Relaxed structures from a DFT study of these cases, among others:
- the reaction O(surface) + 2 HBr(g) → 2 Br(surface) + H2O(g) on initially bare amorphous InGaZnO4, after replacing 0.9 O per nm² by 2 Br each
- the reaction O(surface) + Br2(g) → 2 Br(surface) + 1/2 O2(g) on initially bare amorphous InGaZnO4, after replacing 0.9 O per nm² by 2 Br each
- the removal of one surface atom as ZnBr2(g) on initially bare amorphous InGaZnO4, after replacing 0.9 O per nm² by 2 Br each
- the reaction O(surface) + 2 HBr(g) → 2 Br(surface) + H2O(g) on initially bare amorphous InGaZnO4, after replacing 1.7 O per nm² by 2 Br each
- the reaction O(surface) + Br2(g) → 2 Br(surface) + 1/2 O2(g) on initially bare amorphous InGaZnO4, after replacing 1.7 O per nm² by 2 Br each
- the removal of one surface atom as GaBr3(g) on initially bare amorphous InGaZnO4, after replacing 1.7 O per nm² by 2 Br each
- the removal of one surface atom as ZnBr2(g) on initially bare amorphous InGaZnO4, after replacing 1.7 O per nm² by 2 Br each
- the reaction O(surface) + 2 HBr(g) → 2 Br(surface) + H2O(g) on initially bare amorphous InGaZnO4, after replacing 3.4 O per nm² by 2 Br each

They can include metastable forms and reference structures, such as a clean host or a free molecule. Learned potentials proposed many of the starting structures, and made any amorphous part.

The surface at one coverage (Br2Ga12H6In12O50Zn12), relaxed in r2SCAN+rVV10 with the first 49 atoms held:
94
Lattice="10.829 0 0 0.3179 10.7511 0 0 0 31" pbc="T T F"
H 6.159 1.301 2.038
H 9.985 6.903 2
O 6.706 1.677 2.732
H 1.831 8.44 2.737
O 10.09 6.826 2.95
O 8.868 9.608 3.05
H 6.772 5.285 3.134
O 2.513 8.651 3.381
H 3.297 10.146 3.561
Zn 3.717 7.121 3.902
Zn 6.086 3.032 4.03
O 6.423 4.947 3.963
O 2.601 5.678 4.016
In 7.698 0.346 4.124
Zn 0.766 6.134 4.088
Ga 9.493 8.29 4.071
O 3.888 10.652 4.162
O 5.386 7.717 4.442
O 4.489 2.702 5.114
O 0.259 7.92 5.051
O 1.716 3.176 5.243
Zn 1.709 9.127 5.236
Ga 4.83 9.322 5.173
O 7.258 2.042 5.269
In 2.622 1.39 5.402
H 9.552 5.044 5.396
O 10.501 5.272 5.447
O 6.345 10.305 5.376
O 8.415 7.617 5.45
In 3.377 4.463 5.578
In 6.727 6.307 5.645
O 9.246 10.389 5.787
O 0.994 0.127 5.881
O 3.435 8.629 6.243
In 5.629 1.426 6.6
O 8.09 4.944 6.619
O 4.987 5.459 6.582
Ga 10.218 0.599 6.681
O 9.913 2.411 6.734
Zn 8.079 2.971 6.749
In 10.23 7.105 6.838
In 7.68 9.351 6.783
In 0.573 3.853 6.89
O 3.678 0.929 7.12
O 2.184 5.177 7.183
Zn 4.381 7.154 7.381
O 6.287 7.765 7.385
O 6.467 2.804 7.964
Zn 2.419 8.977 7.968
O 6.576 0.073 8
O 0.616 8.412 8
O 10.435 5.524 8.183
O 8.842 8.293 8.171
O 1.505 2.414 8.349
Zn 5.712 4.562 8.291
Ga 8.703 5 8.416
O 10.013 0.264 8.523
Ga 2.945 1.282 8.826
O 3.273 7.354 8.945
Ga 7.209 7.534 9.111
Ga 10.208 9.232 9.114
In 2.389 5.422 9.236
O 7.174 5.685 9.169
O 9 3.393 9.25
O 2.95 10.203 9.351
In 10.659 2.042 9.589
O 4.266 4.553 9.586
In 6.48 1.182 9.677
O 4.408 1.66 9.883
Zn 4.105 8.688 10.104
O 5.952 8.509 10.177
O 8.474 7.843 10.564
Ga 4.719 3.272 10.841
O 1.211 4.712 10.775
O 1.481 1.522 10.888
O 6.568 2.902 10.927
O 10.758 9.644 10.851
Zn 1.758 10.407 10.919
Ga 8.307 3.405 11.008
O 7.618 10.683 11.23
O 9.47 2.021 11.357
Ga 7.173 8.943 11.519
O 8.89 4.957 11.781
Zn 9.09 0.26 11.882
Ga 8.557 6.767 12.11
In 1.95 3.077 12.199
Ga 10.79 5.096 12.156
O 3.904 3.311 12.411
Br 2.855 8.689 12.358
Zn 0.257 8.534 12.454
O 10.38 6.838 12.593
O 7.338 7.823 12.938
O 0.516 3.879 13.33
Br 10.318 10.23 13.974

The surface at one coverage (Br4Ga12H6In12O49Zn12), relaxed in r2SCAN+rVV10 with the first 49 atoms held:
95
Lattice="10.829 0 0 0.3179 10.7511 0 0 0 31" pbc="T T F"
H 6.159 1.301 2.038
H 9.985 6.903 2
O 6.706 1.677 2.732
H 1.831 8.44 2.737
O 10.09 6.826 2.95
O 8.868 9.608 3.05
H 6.772 5.285 3.134
O 2.513 8.651 3.381
H 3.297 10.146 3.561
Zn 3.717 7.121 3.902
Zn 6.086 3.032 4.03
O 6.423 4.947 3.963
O 2.601 5.678 4.016
In 7.698 0.346 4.124
Zn 0.766 6.134 4.088
Ga 9.493 8.29 4.071
O 3.888 10.652 4.162
O 5.386 7.717 4.442
O 4.489 2.702 5.114
O 0.259 7.92 5.051
O 1.716 3.176 5.243
Zn 1.709 9.127 5.236
Ga 4.83 9.322 5.173
O 7.258 2.042 5.269
In 2.622 1.39 5.402
H 9.552 5.044 5.396
O 10.501 5.272 5.447
O 6.345 10.305 5.376
O 8.415 7.617 5.45
In 3.377 4.463 5.578
In 6.727 6.307 5.645
O 9.246 10.389 5.787
O 0.994 0.127 5.881
O 3.435 8.629 6.243
In 5.629 1.426 6.6
O 8.09 4.944 6.619
O 4.987 5.459 6.582
Ga 10.218 0.599 6.681
O 9.913 2.411 6.734
Zn 8.079 2.971 6.749
In 10.23 7.105 6.838
In 7.68 9.351 6.783
In 0.573 3.853 6.89
O 3.678 0.929 7.12
O 2.184 5.177 7.183
Zn 4.381 7.154 7.381
O 6.287 7.765 7.385
O 6.467 2.804 7.964
Zn 2.419 8.977 7.968
O 6.581 0.09 7.942
O 0.574 8.477 7.935
O 10.422 5.534 8.192
Zn 5.729 4.578 8.294
O 1.547 2.455 8.362
Ga 8.698 4.991 8.439
O 8.773 8.311 8.37
O 10.051 0.316 8.522
Ga 2.963 1.279 8.841
O 3.247 7.346 8.931
Ga 10.211 9.313 9.085
O 8.961 3.311 9.167
In 2.436 5.388 9.23
O 7.183 5.72 9.184
Ga 7.141 7.567 9.189
O 2.915 10.207 9.353
In 6.519 1.265 9.577
In 10.709 2.078 9.586
O 4.317 4.565 9.614
O 4.435 1.675 9.874
O 5.866 8.65 10.075
Zn 4.011 8.668 10.146
O 1.276 4.696 10.769
O 10.759 9.596 10.83
O 7.887 10.682 10.802
O 1.522 1.501 10.891
O 6.596 2.899 10.947
Ga 4.751 3.269 10.871
Zn 1.75 10.388 10.948
Ga 8.343 3.34 10.966
O 8.091 7.826 11.023
O 9.575 2.048 11.378
O 9.062 4.929 11.439
Ga 6.959 9.248 11.455
Zn 9.153 0.27 11.814
Ga 10.838 5.091 12.109
In 1.975 3.052 12.222
Ga 8.43 6.49 12.217
Br 2.703 8.551 12.331
O 3.926 3.296 12.432
Zn 10.92 8.452 12.411
O 10.249 6.76 12.683
O 0.543 3.898 13.321
Br 6.024 9.776 13.454
Br 6.747 5.981 13.65
Br 10.129 10.144 13.943

The surface at one coverage (Br8Ga12H6In12O47Zn12), relaxed in r2SCAN+rVV10 with the first 49 atoms held:
97
Lattice="10.829 0 0 0.3179 10.7511 0 0 0 31" pbc="T T F"
H 6.159 1.301 2.038
H 9.985 6.903 2
O 6.706 1.677 2.732
H 1.831 8.44 2.737
O 10.09 6.826 2.95
O 8.868 9.608 3.05
H 6.772 5.285 3.134
O 2.513 8.651 3.381
H 3.297 10.146 3.561
Zn 3.717 7.121 3.902
Zn 6.086 3.032 4.03
O 6.423 4.947 3.963
O 2.601 5.678 4.016
In 7.698 0.346 4.124
Zn 0.766 6.134 4.088
Ga 9.493 8.29 4.071
O 3.888 10.652 4.162
O 5.386 7.717 4.442
O 4.489 2.702 5.114
O 0.259 7.92 5.051
O 1.716 3.176 5.243
Zn 1.709 9.127 5.236
Ga 4.83 9.322 5.173
O 7.258 2.042 5.269
In 2.622 1.39 5.402
H 9.552 5.044 5.396
O 10.501 5.272 5.447
O 6.345 10.305 5.376
O 8.415 7.617 5.45
In 3.377 4.463 5.578
In 6.727 6.307 5.645
O 9.246 10.389 5.787
O 0.994 0.127 5.881
O 3.435 8.629 6.243
In 5.629 1.426 6.6
O 8.09 4.944 6.619
O 4.987 5.459 6.582
Ga 10.218 0.599 6.681
O 9.913 2.411 6.734
Zn 8.079 2.971 6.749
In 10.23 7.105 6.838
In 7.68 9.351 6.783
In 0.573 3.853 6.89
O 3.678 0.929 7.12
O 2.184 5.177 7.183
Zn 4.381 7.154 7.381
O 6.287 7.765 7.385
O 6.467 2.804 7.964
Zn 2.419 8.977 7.968
O 6.66 0.128 7.945
O 0.593 8.464 7.858
O 1.506 2.224 8.076
Zn 5.604 4.546 8.305
O 8.811 8.293 8.324
Ga 8.427 4.886 8.448
O 10.19 5.549 8.36
O 9.982 0.284 8.501
Ga 2.935 1.241 8.872
O 3.392 7.4 8.954
Ga 10.273 9.277 9.092
O 7.013 5.755 9.184
Ga 7.154 7.604 9.165
O 8.895 3.329 9.31
In 2.454 5.525 9.302
O 2.957 10.163 9.349
In 10.724 2.078 9.405
In 6.679 1.315 9.569
O 4.23 4.529 9.678
O 4.507 1.628 9.839
Zn 4.164 8.778 10.125
O 6.039 8.844 10.066
O 1 4.013 10.213
Ga 10.598 5.362 10.253
O 1.007 6.652 10.464
O 1.668 1.453 10.658
O 6.619 3.035 10.807
Ga 4.766 3.187 10.802
O 10.889 9.448 10.789
O 7.817 0.132 10.922
O 8.216 7.828 10.903
Zn 1.745 10.375 11.007
Ga 8.387 3.387 11.266
O 9.123 5.142 11.336
O 9.906 2.246 11.365
Ga 7.239 9.359 11.395
Zn 0.667 7.928 11.809
In 1.092 2.789 12.126
Ga 8.3 6.557 12.205
Zn 9.051 0.728 12.326
Br 3.063 8.631 12.367
Br 3.799 3.101 12.916
Br 6.323 5.883 13.097
Br 0.268 0.327 13.583
Br 7.907 2.553 13.609
Br 6.594 9.631 13.571
Br 9.948 7.568 13.651
Br 0.591 4.384 13.942

The surface at one coverage (Br14Ga12H6In12O44Zn12), relaxed in r2SCAN+rVV10 with the first 49 atoms held:
100
Lattice="10.829 0 0 0.3179 10.7511 0 0 0 31" pbc="T T F"
H 6.159 1.301 2.038
H 9.985 6.903 2
O 6.706 1.677 2.732
H 1.831 8.44 2.737
O 10.09 6.826 2.95
O 8.868 9.608 3.05
H 6.772 5.285 3.134
O 2.513 8.651 3.381
H 3.297 10.146 3.561
Zn 3.717 7.121 3.902
Zn 6.086 3.032 4.03
O 6.423 4.947 3.963
O 2.601 5.678 4.016
In 7.698 0.346 4.124
Zn 0.766 6.134 4.088
Ga 9.493 8.29 4.071
O 3.888 10.652 4.162
O 5.386 7.717 4.442
O 4.489 2.702 5.114
O 0.259 7.92 5.051
O 1.716 3.176 5.243
Zn 1.709 9.127 5.236
Ga 4.83 9.322 5.173
O 7.258 2.042 5.269
In 2.622 1.39 5.402
H 9.552 5.044 5.396
O 10.501 5.272 5.447
O 6.345 10.305 5.376
O 8.415 7.617 5.45
In 3.377 4.463 5.578
In 6.727 6.307 5.645
O 9.246 10.389 5.787
O 0.994 0.127 5.881
O 3.435 8.629 6.243
In 5.629 1.426 6.6
O 8.09 4.944 6.619
O 4.987 5.459 6.582
Ga 10.218 0.599 6.681
O 9.913 2.411 6.734
Zn 8.079 2.971 6.749
In 10.23 7.105 6.838
In 7.68 9.351 6.783
In 0.573 3.853 6.89
O 3.678 0.929 7.12
O 2.184 5.177 7.183
Zn 4.381 7.154 7.381
O 6.287 7.765 7.385
O 6.467 2.804 7.964
Zn 2.419 8.977 7.968
O 0.558 8.548 7.812
O 6.56 0.07 7.986
O 10.427 5.531 8.154
Zn 5.77 4.589 8.295
O 8.716 8.296 8.392
O 1.482 2.27 8.521
Ga 8.702 5.024 8.451
O 9.957 0.285 8.555
Ga 2.983 1.143 8.832
O 3.289 7.362 8.9
Ga 7.055 7.607 9.117
Ga 10.233 9.264 9.071
In 2.483 5.471 9.213
O 7.194 5.782 9.183
O 8.959 3.431 9.321
O 3.129 10.114 9.279
In 6.552 1.252 9.623
O 4.344 4.617 9.617
In 10.606 2.017 9.71
O 4.412 1.69 9.878
Zn 4.035 8.689 10.208
O 6.018 8.493 10.357
Ga 4.732 3.276 10.783
O 6.557 2.929 10.886
Br 1.017 4.609 11.024
Ga 8.305 3.471 11.121
O 7.656 10.748 11.137
Br 10.475 8.529 11.204
O 9.417 2.03 11.414
Br 1.523 0.773 11.525
Ga 6.489 9.549 11.833
Br 3.264 7.473 12.172
Zn 8.639 0.617 12.447
Br 8.51 5.352 12.352
O 5.076 10.383 12.681
Br 3.926 3.312 12.978
Zn 3.635 9.388 13.503
Br 7.452 8.315 13.631
Zn 5.109 1.205 13.728
O 10.219 10.651 13.713
Ga 0.651 0.818 13.756
Br 7.329 1.891 14.163
O 2.323 10.496 14.401
Br 0.494 2.884 14.697
Br 0.307 7.318 14.937
In 9.634 9.264 15.104
Br 4.234 8.485 15.842
Br 4.273 1.415 16.123
Ga 2.934 10.452 16.134
Br 8.319 9.905 17.067
Br 1.27 10.539 17.661
